With r²SCAN-D4//ωB97X-D3(BJ), we obtain for gaseous MoCp(OH)2 (name: (cyclopentadienyl)dihydroxomolybdenum) (remark: not checked against measurements; a ground state's spin is unsure) a vertical ionization energy of 6.19 eV, an adiabatic ionization energy of 6.20 eV, a vertical electron affinity of 0.04 eV and an adiabatic electron affinity of 0.82 eV.
Calculations on gaseous IrBr(CO)2 (name: bromodicarbonyliridium) with PBE0-D3(BJ)//ωB97X-D3(BJ) (remark: not checked against measurements) yield a vertical ionization energy of 9.41 eV, an adiabatic ionization energy of 9.24 eV, a vertical electron affinity of 1.68 eV, an adiabatic electron affinity of 2.14 eV and an anion vertical detachment energy of 2.66 eV.
With B2GP-PLYP-D3(BJ)//ωB97X-D3(BJ), we obtain for gaseous SnH2(OMe2) (name: (dimethyl ether)dihydridotin) (remark: not checked against measurements) a vertical ionization energy of 7.86 eV, an adiabatic ionization energy of 7.27 eV, an adiabatic electron affinity (the anion is in loosely held pieces) of 0.64 eV and an anion vertical detachment energy (the anion is in loosely held pieces) of 1.31 eV.
Calculations on gaseous SnCl2(PMe3) (name: dichloro(trimethylphosphine)tin) with r²SCAN-D4//ωB97X-D3(BJ) (remark: not checked against measurements) yield a vertical ionization energy of 8.13 eV, an adiabatic ionization energy of 7.77 eV, an adiabatic electron affinity of 0.80 eV and an anion vertical detachment energy of 2.08 eV.
With B2GP-PLYP-D3(BJ)//ωB97X-D3(BJ), we obtain for gaseous HfCp(NH2)2 (name: diamido(cyclopentadienyl)hafnium) (remark: not checked against measurements) a vertical ionization energy of 5.76 eV and an adiabatic ionization energy of 5.50 eV.
With PBE0-D3(BJ)//ωB97X-D3(BJ), we obtain for gaseous Mo(MeCp)2 (name: bis(methylcyclopentadienyl)molybdenum) a vertical ionization energy of 5.74 eV and an adiabatic ionization energy of 5.65 eV.
With PBE0-D3(BJ)//ωB97X-D3(BJ), we obtain for gaseous RhMe (name: methylrhodium) (remark: not checked against measurements; a ground state's spin is unsure) a vertical ionization energy of 7.99 eV, an adiabatic ionization energy of 7.90 eV, a vertical electron affinity of 0.76 eV and an adiabatic electron affinity of 0.79 eV.
With B2GP-PLYP-D3(BJ)//ωB97X-D3(BJ), we obtain for gaseous IrCl(CO) (name: carbonylchloroiridium) (remark: not checked against measurements) a vertical ionization energy of 9.78 eV, an adiabatic ionization energy of 9.23 eV, a vertical electron affinity of 3.29 eV, an adiabatic electron affinity of 3.46 eV and an anion vertical detachment energy of 3.55 eV.
With ωB97M-V//ωB97X-D3(BJ), we obtain for gaseous GaMePh (name: methyl(phenyl)gallium) (remark: not checked against measurements) a vertical ionization energy of 6.96 eV, an adiabatic ionization energy of 5.80 eV, a vertical electron affinity of 0.79 eV, an adiabatic electron affinity of 1.29 eV and an anion vertical detachment energy of 1.65 eV.
Calculations on gaseous InMe2(SiH3) (name: dimethyl(silyl)indium) with CCSD(T)//ωB97X-D3(BJ) (remark: not checked against measurements) yield a vertical ionization energy of 8.87 eV, an adiabatic ionization energy of 7.95 eV, a vertical electron affinity of 0.18 eV, an adiabatic electron affinity of 0.68 eV and an anion vertical detachment energy of 1.36 eV.
Calculations on gaseous InHCl (name: chlorohydridoindium) with B2GP-PLYP-D3(BJ)//ωB97X-D3(BJ) (remark: not checked against measurements) yield a vertical ionization energy of 8.44 eV, an adiabatic ionization energy of 7.38 eV, a vertical electron affinity of 1.69 eV, an adiabatic electron affinity of 2.17 eV and an anion vertical detachment energy of 2.46 eV.
With ωB97M-V//ωB97X-D3(BJ), we obtain for gaseous SiH2(NEt2)2 (name: bis(diethylamino)silane (BDEAS)) (remark: not checked against measurements) a vertical ionization energy of 7.92 eV and an adiabatic ionization energy of 7.51 eV.
With r²SCAN-D4//ωB97X-D3(BJ), we obtain for gaseous ZrH3Cl (name: chlorotrihydridozirconium) (remark: not checked against measurements) a vertical ionization energy of 10.62 eV, an adiabatic ionization energy (the cation is rearranged) of 8.20 eV, a vertical electron affinity of 0.82 eV, an adiabatic electron affinity of 1.16 eV and an anion vertical detachment energy of 1.41 eV.
Calculations on gaseous WBr5 (name: tungsten pentabromide) with B2GP-PLYP-D3(BJ)//ωB97X-D3(BJ) (remark: not checked against measurements) yield a vertical ionization energy of 7.98 eV, an adiabatic ionization energy of 7.99 eV, a vertical electron affinity of 3.04 eV, an adiabatic electron affinity of 3.29 eV and an anion vertical detachment energy of 3.36 eV.
With ωB97M-V//ωB97X-D3(BJ), we obtain for gaseous MoF3Cl2 (name: dichlorotrifluoromolybdenum) (remark: not checked against measurements; unsure, as CCSD(T) disagrees) a vertical ionization energy of 10.17 eV.
With PBE0-D3(BJ)//ωB97X-D3(BJ), we obtain for gaseous Mn2(CO)10 (name: dimanganese decacarbonyl) (remark: not checked against measurements; the double hybrid and the other functionals disagree) a vertical ionization energy of 8.22 eV, an adiabatic ionization energy (the cation is rearranged) of 7.87 eV, a vertical electron affinity of 0.86 eV, an adiabatic electron affinity of 1.84 eV and an anion vertical detachment energy of 2.35 eV.
Calculations on gaseous SiF(NMe2) (name: (dimethylamido)fluorosilicon) with B2GP-PLYP-D3(BJ)//ωB97X-D3(BJ) (remark: not checked against measurements) yield a vertical ionization energy of 9.24 eV and an adiabatic ionization energy of 8.77 eV.
With B2GP-PLYP-D3(BJ)//ωB97X-D3(BJ), we obtain for gaseous ReF3 (name: rhenium trifluoride) (remark: not checked against measurements) a vertical ionization energy of 9.02 eV, an adiabatic ionization energy of 8.94 eV, a vertical electron affinity of 0.94 eV, an adiabatic electron affinity of 1.88 eV and an anion vertical detachment energy of 2.27 eV.
With ωB97M-V//ωB97X-D3(BJ), we obtain for gaseous Al(NCO)2 (name: bis(isocyanato)aluminium) (remark: not checked against measurements) a vertical ionization energy of 8.56 eV, an adiabatic ionization energy of 7.45 eV, a vertical electron affinity of 1.88 eV, an adiabatic electron affinity of 2.47 eV and an anion vertical detachment energy of 2.99 eV.
With B2GP-PLYP-D3(BJ)//ωB97X-D3(BJ), we obtain for gaseous SnHCl (name: chlorohydridotin) (remark: not checked against measurements) a vertical ionization energy of 9.28 eV, an adiabatic ionization energy (the cation is rearranged) of 8.48 eV, a vertical electron affinity of 1.22 eV, an adiabatic electron affinity of 1.37 eV and an anion vertical detachment energy of 1.45 eV.
With PBE0-D3(BJ)//ωB97X-D3(BJ), we obtain for gaseous SeBr3 (name: selenium tribromide) (remark: not checked against measurements) a vertical ionization energy of 8.92 eV, an adiabatic ionization energy of 7.95 eV, a vertical electron affinity of 2.95 eV, an adiabatic electron affinity of 3.78 eV and an anion vertical detachment energy of 4.04 eV.
With CCSD(T)//ωB97X-D3(BJ), we obtain for gaseous AsMe2(NCO) (name: (isocyanato)dimethylarsine) (remark: not checked against measurements) a vertical ionization energy of 9.24 eV, an adiabatic ionization energy of 8.67 eV, an adiabatic electron affinity (the anion is in loosely held pieces) of 0.42 eV and an anion vertical detachment energy (the anion is in loosely held pieces) of 2.93 eV.
With CCSD(T)//ωB97X-D3(BJ), we obtain for gaseous GeF(OH)3 (name: fluorotrihydroxygermane) (remark: not checked against measurements) a vertical ionization energy of 12.61 eV, an adiabatic ionization energy of 11.59 eV, an adiabatic electron affinity of 0.20 eV and an anion vertical detachment energy of 2.62 eV.
With CCSD(T)//ωB97X-D3(BJ), we obtain for gaseous TaH5 (name: tantalum pentahydride) (remark: not checked against measurements) a vertical ionization energy of 11.06 eV, an adiabatic ionization energy (the cation is rearranged) of 8.51 eV, a vertical electron affinity of 1.14 eV, an adiabatic electron affinity of 1.37 eV and an anion vertical detachment energy of 1.59 eV.
Calculations on gaseous SiH2(NHMe2) (name: (dimethylamine)dihydridosilicon) with CCSD(T)//ωB97X-D3(BJ) (remark: not checked against measurements) yield a vertical ionization energy of 7.38 eV and an adiabatic ionization energy of 6.74 eV.
Calculations on gaseous PCl2(SH) (name: dichloro(sulfanyl)phosphine) with r²SCAN-D4//ωB97X-D3(BJ) (remark: not checked against measurements) yield a vertical ionization energy of 9.54 eV, an adiabatic ionization energy of 9.00 eV, an adiabatic electron affinity of 1.58 eV and an anion vertical detachment energy of 3.21 eV.
With CCSD(T)//ωB97X-D3(BJ), we obtain for gaseous AlCl2(NCO) (name: dichloro(isocyanato)aluminium) (remark: not checked against measurements) a vertical ionization energy of 11.51 eV, an adiabatic ionization energy of 11.06 eV, an adiabatic electron affinity of 1.41 eV and an anion vertical detachment energy of 2.71 eV.
Calculations on gaseous GeF2Br2 (name: dibromodifluorogermane) with CCSD(T)//ωB97X-D3(BJ) yield a vertical ionization energy of 11.62 eV.
Calculations on gaseous GeHMe2Cl (name: chlorodimethylgermane) with r²SCAN-D4//ωB97X-D3(BJ) (remark: not checked against measurements) yield a vertical ionization energy of 10.07 eV and an adiabatic ionization energy of 9.59 eV.
Calculations on gaseous ZnH(NiPr2) (name: (diisopropylamido)hydridozinc) with B2GP-PLYP-D3(BJ)//ωB97X-D3(BJ) (remark: not checked against measurements) yield a vertical ionization energy of 7.45 eV and an adiabatic ionization energy of 7.21 eV.
With CCSD(T)//ωB97X-D3(BJ), we obtain for gaseous P(OEt) (name: ethoxophosphorus) (remark: not checked against measurements) a vertical ionization energy of 8.09 eV, an adiabatic ionization energy of 7.74 eV, a vertical electron affinity of 0.52 eV, an adiabatic electron affinity of 0.66 eV and an anion vertical detachment energy of 0.77 eV.
Calculations on gaseous SnFI (name: fluoroiodotin) with B2GP-PLYP-D3(BJ)//ωB97X-D3(BJ) (remark: not checked against measurements) yield a vertical ionization energy of 9.56 eV, an adiabatic ionization energy of 9.15 eV and an adiabatic electron affinity of 1.50 eV.